{"formula": "BaHgSe2", "sg": "Amm2", "case": "+2% uniaxial strain parallel to [100]", "xc": "EV93", "mean electronic dielectric constant ε_∞": 6.716, "static refractive index n(0) averaged over directions": 2.592}
{"formula": "InBi3Ta4O16", "sg": "P1", "xc": "PBEsol", "mean electronic dielectric constant ε_∞": 6.127, "static refractive index n(0) averaged over directions": 2.475}
{"formula": "MgCd3S2TeSe", "sg": "Cm", "xc": "r²SCAN+D4", "mean electronic dielectric constant ε_∞": 5.657, "static refractive index n(0) averaged over directions": 2.378}
{"formula": "AlGa4N3O3", "sg": "Pmm2", "xc": "PBEsol", "mean electronic dielectric constant ε_∞": 4.451, "static refractive index n(0) averaged over directions": 2.110}